First-principles data

Formula	Method	Remark	Result
a single Cu adatom on two layers of pseudomorphic Ni on Cu(100)	r2SCAN+rVV10	not checked against measurements; the added element's arrangement is assumed	ΔE_hop, easy direction 0.625 eV; energy barrier for the exchange mechanism with a surface atom 1.029 eV
isolated iron atom adsorbed on the graphene basal plane	r2SCAN+rVV10	this method missed its lab check on barriers; functionals disagree on its spin	ΔE_hop, easy direction 0.077 eV
Cu monomer on a monolayer of Nb strained pseudomorphically to Mo(110)	DFT (PBEsol)	not checked against measurements; the added element's arrangement is assumed	ΔE_hop, easy direction 0.264 eV
lone Ag ad-atom directly on TiN(100), with no layer in between	r2SCAN+rVV10	this method missed its lab check on barriers; the program warned about an electronic state	ΔE_hop, easy direction 0.037 eV
isolated Ag adatom on one pseudomorphic Ag layer grown on Pt(111)	RPBE	not checked against measurements; the added element's arrangement is assumed	ΔE_hop, easy direction 0.040 eV
single Ru adatom on a coherently strained Pt bilayer on a substrate of Ir(111)	r2SCAN+rVV10	not checked against measurements; the added element's arrangement is assumed	ΔE_hop, easy direction 0.171 eV
Cu monomer on a monolayer of Au strained pseudomorphically to Ru(0001)	RPBE	not checked against measurements; the added element's arrangement is assumed	ΔE_hop, easy direction 0.047 eV
isolated Co adatom on Co(0001) with 0.25 ML C	r2SCAN+rVV10	not checked against measurements; the added element's arrangement is assumed	ΔE_hop, easy direction 0.914 eV
a single Ru adatom on Ta(110) with Zn in a quarter of its top layer	RPBE	not checked against measurements; the added element's arrangement is assumed	ΔE_hop, easy direction 1.104 eV; energy barrier for the exchange mechanism with a surface atom 0.765 eV
single Mo adatom on Ti-substituted W(110) (Ti in 1/4 of the top layer)	r2SCAN+rVV10	not checked against measurements; the added element's arrangement is assumed	ΔE_hop, easy direction 1.399 eV
a single F adatom on bare tetragonal W2N(001), of the β-Mo2N type	RPBE	the same calculation in r2SCAN+rVV10 missed its lab check on barriers; the surface is metastable, as it has a lower form	ΔE_hop, easy direction 0.700 eV
Cu monomer on a monolayer of Ir strained pseudomorphically to Rh(111)	r2SCAN+rVV10	not checked against measurements; the program warned about an electronic state; the slab's magnetism may be an artefact; the added element's arrangement is assumed	ΔE_hop, easy direction 0.159 eV